VMo [Pm-3m] was studied in GGA-PBEsol, where its volume equals 14.0 Å3/atom.
Within PET-OMAD-S (machine-learned potential), Al₂B₄N₅As [R3] (remark: without LO-TO splitting) is found to have a maximum zone-center phonon frequency (no LO-TO splitting) of 1195 cm⁻¹.
zinc-blende magnesium telluride (+2.4% biaxial strain in the (001) plane) was studied in HSE06+BSE, where its refractive index at 589 nm including excitonic effects equals 2.797.
Within GGA-PBEsol, Ga₅AlN₂As₄ [P3m1] is found to have an elastic stiffness c44 of 38.37 GPa, a Voigt-Reuss-Hill Poisson ratio ν_VRH of 0.310, a HV (empirical estimate) of 5.430 GPa, a longitudinal sound velocity vl (polycrystalline) of 5.016 km s⁻¹, a polycrystalline transverse sound velocity of 2.631 km s⁻¹ and a ΘD (elastic) of 329.9 K.